DFT results

optB86b-vdW run on NdSbTe4 (P4/nmm) finished: E_form = -0.69 eV per atom
DFT-r2SCAN run on Y5Os2Si (I4/mcm, No. 140) finished: E_form = -0.38 eV per atom
r2SCAN+U run on tungsten(V) oxide (Pba2, No. 32) finished: E_form = -2.08 eV per atom; vs expt.: W2O5 (phase not stated): formation enthalpy = -1402.6 kJ/mol (298 K)
DFT-r2SCAN run on tetragonal chromium monoboride finished: E_form = -0.42 eV per atom; vs expt.: CrB (Cmcm): formation enthalpy = -75.31 kJ/mol (298 K)